MoCu2Se4 in Aem2 by rev-vdW-DF2 (remark: doubtful: it relaxed to a cell whose proportions differ from the given one's by over 8%) -> electronic DOS in a window of about ±0.4 eV centered on the Fermi energy 0.514 states/eV per atom, total energy with respect to the I-42m-ordered phase 204.8 meV atom⁻¹
L12 Ni3Ge by SevenNet-l3i5 (machine-learned potential) -> bulk modulus K 188 GPa
ZnBe4Te5 in I-4m2 by WC (remark: doubtful: it includes the strain energy of another functional's geometry) -> E_form -0.4 eV/atom
InAgNiCu in Pmm2 by SevenNet-0 (machine-learned potential) (remark: without LO-TO splitting) -> highest optical phonon frequency at Γ 202 cm-1
HfRh6Au2 in Immm by DFT (LDA) -> electronic DOS in a window of about ±0.2 eV centered on the Fermi energy 1.281 states/eV per atom
Gd2S3-type Sc2O3 by SevenNet-0 (machine-learned potential) -> E_form -3.4 eV/atom; vs measured: Sc2O3 (cubic, Ia-3): formation enthalpy = -1908 kJ/mol (298 K)
CSe2 in Pbcn by evGW0@r2SCAN -> theoretical energy band gap 4.9 eV
Ba2AgLiTe2F2 in P-4m2, +2.25% shear strain between [001] and [100] by DFT-HSE06 -> photon energy at which the absorption coefficient reaches 10 μm⁻¹ 3.655 eV, optical reflectance for 589 nm light 16.40 %, index of refraction at 589 nm 2.361, Im(ñ) at 589 nm 0.000, index of refraction at 193 nm 1.527, Im(ñ) at 193 nm 1.740
Mo4GaTe4Se4 in F-43m by MS1 -> E_form -0.4 eV/atom
hexagonal Gd2O3 in P-3m1, +5.4% shear strain between [11-20] and [1-100] by DFT-PBEsol -> mean NN distance 2.286 angstrom, smallest first-neighbour distance of oxygen 2.229 angstrom, maximum distance from O to its first-shell neighbors 2.652 angstrom
SrLi2GeSe4 in I-42m, external pressure of 2 GPa by DFT-HSE06 -> ΔV/V_0 -4.910 %
RhMo in Pmma by DFT-HSE06 -> E_form -0.2 eV/atom
Mo2V3 in R-3m by PET-OMat-S (machine-learned potential) -> G_VRH 46.55 GPa, Hill-averaged Young's modulus 129.9 GPa, elastic stiffness coefficient c11 265.7 GPa, elastic stiffness coefficient c12 170.4 GPa, elastic stiffness coefficient c13 185.3 GPa, elastic stiffness coefficient c33 244.9 GPa
Fe2SrBa3Se9 in P3m1 by TM (remark: not the ground state) -> electronic DOS in a window of about ±0.4 eV centered on the Fermi energy 0.585 states/eV per atom, maximum site-projected spin moment 2.928 μB
TeO3 in R-3c, uniaxial strain ε = -0.8% along [0001] by DFT-r2SCAN -> hole effective mass (harmonic mean over directions) 3.080 m₀, elastic strain energy 0.500 meV atom⁻¹, uniaxial stress (tension positive) -1.717 GPa
Ga3Se3S in R-3m by SevenNet-0 (machine-learned potential) -> E_form -0.5 eV/atom
LuYSrF8 in C2/m by DFT-PBEsol -> volume per atom 13 Å³/atom
In3AuZr2 in R-3m by SOGGA11 -> electronic DOS in a window of about ±0.2 eV centered on the Fermi energy 0.700 states/eV per atom
Hf2IrRhCo2Ga2 in P-4m2 by DFT-PBEsol (remark: doubtful: two programs disagree under PBEsol) -> index of refraction at 589 nm 3.620, Im(ñ) at 193 nm 2.209
LaCrO3 in Imma by DFT-r2SCAN (remark: doubtful) -> hole effective mass (harmonic mean over directions) 3.985 m₀
Ni7Mg in Fm-3m by DFT-PBEsol -> electronic DOS in a window of about ±0.2 eV centered on the Fermi energy 1.263 states/eV per atom, degree of spin polarisation around E_F -63.28 %, maximum site-projected spin moment 0.440 μB, spin-orbit-induced magnetic anisotropy energy (positive for an easy axis) 0.000 meV atom⁻¹, magneto-crystalline anisotropy energy (MAE) per volume (positive values favour an easy axis) 0.000 MJ/m³, local orbital moment on the most magnetic species 0.032 μB
SnMoO2 in P3m1 by r2SCAN+rVV10 -> cell length a 2.924 angstrom, c lattice constant 7.194 angstrom, density 7.691 g cm⁻³, mean NN distance 2.152 angstrom
CBrN in Imm2 by rev-vdW-DF2 -> CBM effective mass 0.74 m₀
C49 HfGe2 by WC -> electronic DOS in a window of about ±0.2 eV centered on the Fermi energy 0.291 states/eV per atom
CdLiKS2 in C2/m by SevenNet-0 (machine-learned potential) -> G_VRH 11.18 GPa, Hill-averaged Young's modulus 29.52 GPa, ν_H 0.321, polycrystalline longitudinal sound velocity 3.825 km s⁻¹, transverse wave speed c_T in a polycrystalline solid 1.965 km s⁻¹, Debye temperature Θ_D from the average sound velocity 222.5 K
W3Mo5Nb in Imm2 by PET-OMat-S (machine-learned potential) -> E_form 0.0 eV/atom
MgCa3 in Cmcm, uniaxial strain ε = +0.75% along [001] by DFT-r2SCAN -> cell length a 4.032 angstrom, b-axis lattice constant 14.21 angstrom, c lattice constant 10.70 angstrom, density 1.566 g cm⁻³, mean NN distance 3.436 angstrom, smallest first-neighbour distance of calcium 3.430 angstrom
Pd10AlGaAs2 in I4/mmm by optB86b-vdW (remark: doubtful: it includes the strain energy of another functional's geometry) -> E_form -0.5 eV/atom
La8Sb2Te4SeS in C2/m by DFT-PBEsol -> Debye temperature Θ_D from the average sound velocity 230.9 K
V2ZrC in Cmcm, +2.4% (010) biaxial strain by DFT-r2SCAN -> electronic DOS in a window of about ±0.2 eV centered on the Fermi energy 0.720 states/eV per atom, mean in-plane stress (negative in compression) 9.398 GPa
Ga2B3As3Sb2 in Imm2 by PET-OMat-S (machine-learned potential) -> G_VRH 34.05 GPa, Hill-averaged Young's modulus 89.51 GPa, ν_H 0.315, Vickers hardness predicted by an empirical model 5.141 GPa, polycrystalline longitudinal sound velocity 4.801 km s⁻¹, transverse wave speed c_T in a polycrystalline solid 2.497 km s⁻¹
La2Mg2Sb2O in I4/mmm by DFT-HSE06 -> volume per atom 23 Å³/atom